Calculations on Si substituting for Al (site 2 of 3) in InAl3N2P2 in P3m1 (1 in 12) with HSE06 yield an electronic density of states near the Fermi level (within about 0.4 eV) of 0.109 states/eV per atom.

Calculations on STe5Zn6 in P31m with HSE06 yield a formation energy per atom of -0.64 eV per atom.

With vdW-DF-cx, we obtain for La2MgOY in P4/mmm an electronic density of states near the Fermi level (within about 0.4 eV) of 0.866 states/eV per atom.

With PBEsol, we obtain for a substitutional iron impurity at the copper site in Cu2NiSn4 in R-3m (substitution level 1/8) an electronic density of states near the Fermi level (within about 0.4 eV) of 0.453 states/eV per atom, a spin polarization ratio near the Fermi energy of -8.96 %, a net spin magnetic moment per cell of 1.135 Bohr magnetons and a largest local spin magnetic moment μ_spin of 1.279 Bohr magnetons.